Within ωB97M-V/C-PCM//B3LYP-D4, the aqueous cleavage of the Si-O bond of SiH2(SiH3)-OH (a cluster model of silicon) by water (3 further explicit waters, in pure water, associative path) (remark: this method missed its lab check; the change with temperature is unreliable) is found to have a log10 of the per-bond transition state theory rate in s⁻¹ at 80 °C in pure H2O of -3.9 and a log10 of the per-bond transition state theory rate in s⁻¹ at 160 °C in pure H2O of -2.4.
the cyclic surface species cyclo[C(CH2CH3)(SiI2)CHCHCHCH] on the mixed cobalt/silicon-terminated CoSi2(110) face was studied in rev-vdW-DF2 (remark: some starts fell apart, so it may be short-lived), where its sum of net atomic Bader charges over the adsorbate equals -1.16 e, its ΔWF on adsorption, 1.62 nm² per adsorbate equals -0.46 eV and its highest harmonic wavenumber of the adsorbate equals 3078 cm⁻¹.
Within RPBE, Sb_3 cluster on the clean ZrN(100) surface (lowest total energy among the structures sampled, no cluster-surface reaction) (remark: the same calculation in r2SCAN+rVV10 missed its lab check) is found to have an E_b/n relative to isolated adatoms (positive = attractive) of 0.04 eV and a binding energy per atom relative to free atoms (positive = bound) of 2.62 eV.
Within RPBE on rescaled r2SCAN geometries, one bromine atom captured by a single vacancy in platinum in Fm-3m (nearest neighbors of Br: 12 Pt) (remark: not checked against measurements; run without spin, though r2SCAN would give the crystal moments; the small cell strains the interstitial, raising its energy) is found to have a binding energy of interstitial bromine to the vacancy excluding ZPE (positive for attraction) of 4.16 eV and a Br–vacancy binding energy (relative to interstitial Br, positive for attraction, with r2SCAN ZPE correction) of 4.20 eV.